DFT results

Calculations on KGaSe2 [C2/c] (+2.4% biaxial strain in the (001) plane, other dimensions held) with HSE06 yield a computed Eg of 3.40 eV.
With LDA, we obtain for In2TeS4 [C2/m] (biaxially strained by -2.25% in the (001) plane) a computed Eg^dir of 1.179 eV.
Calculations on intermetallic CaAgBi [P63mc] with GAM (remark: doubtful: it relaxed to a cell whose proportions differ from the given one's by over 8%) yield a volume per atom of 29.0 A^3/atom.
With vdW-DF-C09, we obtain for WC-type molybdenum phosphide (strained +2.25% in shear between [11-20] and [1-100]) an electronic density of states near the Fermi level (within about 0.2 eV) of 0.391 states/eV per atom, an average Fermi velocity of 6.205 10⁵ m/s, a direction-averaged ωp of 5.471 eV, an orientationally averaged ρλ figure of merit of 11.24 10⁻¹⁶ Ω m², a strain energy Es of 2.466 meV/atom and a tangential stress of 2.444 GPa.
With PBEsol, we obtain for Rb4SeTe [P4/mmm] a conduction-band effective mass of 0.30 m₀.
Calculations on gold indium antimonide (Au3InSb2) [I4/mmm] with SG4 yield a formation enthalpy of -0.07 eV/atom.
With HISS, we obtain for ScGaCo2 [I4/mmm] an electronic density of states near the Fermi level (within about 0.4 eV) of 0.146 states/eV per atom.
Calculations on SnPtO4 [I41md] with LDA yield a computed Eg of 0.90 eV.
With LAK, we obtain for intermetallic NbV2Mn3Al6 [Imm2] (remark: doubtful: it includes the strain energy of another functional's geometry) an excess enthalpy over a mechanical mixture of F-43m VMnAl2 and F-43m NbMnAl2 of 5.414 meV/atom.
Calculations on tantalum nickel silicide (TaNiSi) [F-43m] (at 15 gigapascals) with PBEsol yield a lowest zone-center optical phonon frequency (negative if imaginary) of 269.9 cm^-1, an electron-phonon interaction constant lambda of 1.070 and a mean free path le of conduction electrons at room temperature of 1.875 nm.
With PBEsol, we obtain for Mg2Bi2O7 [C2/m] a volume per atom of 14.8 A^3/atom.
With r2SCAN, we obtain for wurtzite beryllia (biaxially strained by +2% in the (10-10) plane) a computed Eg^dir of 8.103 eV. Experiment gives unstrained BeO (P63mc) a band gap of 10.4 eV.